harmonic transition-state theory on rev-vdW-DF2 run on the reaction Ru(C6H6)(tmm)* → Ru(tmm)* + C6H6* on Ru(0001), tmm: trimethylenemethane (remark: this method missed its lab check on barriers; the path may rise further; only an estimate, as no saddle converged) finished: log10 of the forward rate constant in s⁻¹ (200 °C) = -0.3, log10 of the forward rate constant in s⁻¹ (300 °C) = 1.8, log10 of the forward rate constant in s⁻¹ (400 °C) = 3.3, log10 of the backward rate constant in s⁻¹ (300 °C, per site at unit coverages) = -23.4, log10 of the reaction probability per collision from the gas (300 °C) = -0.1
harmonic transition-state theory on r²SCAN+rVV10//rev-vdW-DF2 run on MoF3* dissociation to MoF2* + F* at the (111) surface of molybdenum (remark: the same calculation in rev-vdW-DF2 missed its lab check on barriers) finished: log10 of the forward rate constant in s⁻¹ (200 °C) = 10.3, log10 of the forward rate constant in s⁻¹ (300 °C) = 10.8, log10 of the forward rate constant in s⁻¹ (400 °C) = 11.1, log10 of the backward rate constant in s⁻¹ (300 °C, per site at unit coverages) = 11.0